Crystal & Space group & Functional & Result \\
\hline
Ba$_{2}$Pt$_{2}$Cu & Immm, no. 71 & DFT (r2SCAN) & closest Pt–Cu contact distance 2.66 angstrom; closest Ba–Pt contact distance 3.28 angstrom \\
ordered Mg$_{0.75}$Zn$_{0.25}$V$_{2}$O$_{4}$ & C2, no. 5 & r2SCAN+U & closest Mg–O contact distance 1.96 angstrom; closest Zn–O contact distance 1.96 angstrom; closest V–O contact distance 2.00 angstrom \\
Na$_{4}$Sc$_{3}$AlS$_{8}$ & R$\bar{3}$m, no. 166 & DFT (r2SCAN) & closest Al–S contact distance 2.49 angstrom; closest Sc–S contact distance 2.58 angstrom; closest Na–S contact distance 2.83 angstrom \\
Sc$_{4}$ZrAl$_{5}$ & P4/mmm, no. 123 & DFT (r2SCAN) & closest Sc–Al contact distance 2.91 angstrom; closest Zr–Al contact distance 2.94 angstrom \\
Ra2Ru7O18 & P-1 & DFT (r2SCAN) & closest Ru–O contact distance 1.86 angstrom; closest Ra–O contact distance 2.77 angstrom \\
V4MoMn5 & P4/mmm & DFT (r2SCAN) & closest V–Mn contact distance 2.56 angstrom; closest Mo–Mn contact distance 2.65 angstrom \\
C$_{18}$H$_{12}$N$_{2}$O$_{6}$ & P$\bar{1}$, no. 2 & r2SCAN+rVV10 & closest C–H contact distance 1.08 angstrom; closest O–N contact distance 1.23 angstrom; closest C–O contact distance 1.36 angstrom; nearest-neighbour C–C distance 1.38 angstrom \\
C$_{12}$H$_{12}$Br$_{2}$Cl$_{2}$CuN$_{2}$ & P$\bar{1}$, no. 2 & r2SCAN+rVV10 & closest H–C contact distance 1.08 angstrom; closest N–C contact distance 1.33 angstrom; nearest-neighbour C–C distance 1.38 angstrom; closest C–Cl contact distance 1.73 angstrom; closest N–Cu contact distance 1.97 angstrom; closest Cu–Br contact distance 2.42 angstrom \\
Ca$_{2}$IrCuN & P4/mmm, no. 123 & DFT (r2SCAN) & closest Ir–N contact distance 1.88 angstrom; closest Ca–N contact distance 2.49 angstrom; closest Ca–Cu contact distance 3.12 angstrom \\
VPd4Zn & P4/mmm & DFT (r2SCAN) & closest Pd–Zn contact distance 2.60 angstrom; closest V–Pd contact distance 2.67 angstrom \\
Na$_{2}$PaCl$_{6}$ & P4$_{2}$/mnm, no. 136 & r2SCAN+rVV10 & closest Pa–Cl contact distance 2.65 angstrom; closest Na–Cl contact distance 2.75 angstrom \\
Ba2PbTeO6 & C2/m & DFT (r2SCAN) & closest Te–O contact distance 1.94 angstrom; closest Pb–O contact distance 2.45 angstrom; closest Ba–O contact distance 2.71 angstrom \\
ScMnRhSi$_{2}$ & I$\bar{4}$m2, no. 119 & DFT (r2SCAN) & nearest-neighbour Si–Si distance 2.30 angstrom; closest Mn–Si contact distance 2.40 angstrom; closest Rh–Si contact distance 2.40 angstrom; closest Sc–Si contact distance 2.96 angstrom \\
Cs(NH3)2NH2 & C2221 & r2SCAN+rVV10 & closest N–H contact distance 1.02 angstrom; closest Cs–N contact distance 3.05 angstrom \\
BaCrF$_{4}$ & I4/mcm, no. 140 & r2SCAN+U & closest Cr–F contact distance 1.96 angstrom; closest Ba–F contact distance 2.66 angstrom \\
Pd$_{8}$CuTe$_{2}$ & Immm, no. 71 & DFT (r2SCAN) & closest Pd–Te contact distance 2.68 angstrom; closest Pd–Cu contact distance 2.69 angstrom \\
RhCu2Al3 & P-3m1 & DFT (r2SCAN) & closest Cu–Al contact distance 2.53 angstrom; closest Rh–Al contact distance 2.57 angstrom \\
CoRh4Zn2Sn & P4/mmm & DFT (r2SCAN) & closest Co–Rh contact distance 2.60 angstrom; closest Rh–Zn contact distance 2.60 angstrom; closest Rh–Sn contact distance 2.66 angstrom \\
C$_{24}$H$_{16}$F$_{4}$N$_{2}$O$_{4}$ & P$\bar{1}$, no. 2 & r2SCAN+rVV10 & closest H–O contact distance 1.07 angstrom; closest C–H contact distance 1.08 angstrom; closest C–O contact distance 1.22 angstrom; closest C–N contact distance 1.33 angstrom; closest C–F contact distance 1.34 angstrom; nearest-neighbour C–C distance 1.38 angstrom \\
Yb$_{2}$OS$_{2}$ & P2$_{1}$/c, no. 14 & DFT (r2SCAN) & closest Yb–O contact distance 2.21 angstrom; closest Yb–S contact distance 2.69 angstrom \\
Mg3SeO6 & R-3 & DFT (r2SCAN) & closest Se–O contact distance 1.80 angstrom; closest Mg–O contact distance 2.03 angstrom \\
Gd$_{2}$Cu(SO$_{4}$)$_{2}$(TeO$_{3}$)$_{2}$ & P$\bar{1}$, no. 2 & DFT (r2SCAN) & closest S–O contact distance 1.46 angstrom; closest Te–O contact distance 1.89 angstrom; closest Cu–O contact distance 1.94 angstrom; closest Gd–O contact distance 2.31 angstrom \\
CaYPS & R3m, no. 160 & DFT (r2SCAN) & closest Y–P contact distance 2.77 angstrom; closest Y–S contact distance 2.87 angstrom; closest Ca–P contact distance 2.88 angstrom \\
La4YMg3 & P4/mmm & DFT (r2SCAN) & closest La–Mg contact distance 3.43 angstrom; closest La–Y contact distance 3.68 angstrom \\
Y5Sc3S8 & R-3m & DFT (r2SCAN) & closest Sc–S contact distance 2.65 angstrom; closest Y–S contact distance 2.71 angstrom \\
Nb$_{3}$Mo$_{4}$ & I4/mmm, no. 139 & DFT (r2SCAN) & nearest-neighbour Mo–Mo distance 2.72 angstrom; closest Nb–Mo contact distance 2.77 angstrom \\
Cs$_{2}$KGaCl$_{6}$ & Fm$\bar{3}$m, no. 225 & r2SCAN+rVV10 & closest Ga–Cl contact distance 2.37 angstrom; closest K–Cl contact distance 2.93 angstrom; closest Cs–Cl contact distance 3.76 angstrom \\
Ag2InGaSe4 & I-4 & r2SCAN+rVV10 & closest Ga–Se contact distance 2.41 angstrom; closest In–Se contact distance 2.60 angstrom; closest Ag–Se contact distance 2.63 angstrom \\
C$_{22}$H$_{14}$N$_{2}$ & P$\bar{1}$, no. 2 & r2SCAN+rVV10 & closest C–H contact distance 1.08 angstrom; nearest-neighbour C–C distance 1.21 angstrom; closest C–N contact distance 1.34 angstrom \\
Na$_{3}$LaNp$_{2}$Te$_{6}$ & C2/m, no. 12 & r2SCAN+rVV10 & closest Np–Te contact distance 3.17 angstrom; closest Na–Te contact distance 3.21 angstrom; closest La–Te contact distance 3.22 angstrom \\
Ba2SiTe4 & Pnma & r2SCAN+rVV10 & closest Si–Te contact distance 2.48 angstrom; closest Ba–Te contact distance 3.42 angstrom \\
C7H10CoN2O11 & P-1 & r2SCAN+U+rVV10 & closest H–O contact distance 0.97 angstrom; closest H–C contact distance 1.08 angstrom; closest N–O contact distance 1.22 angstrom; closest C–O contact distance 1.26 angstrom; nearest-neighbour C–C distance 1.37 angstrom; closest Co–O contact distance 2.03 angstrom \\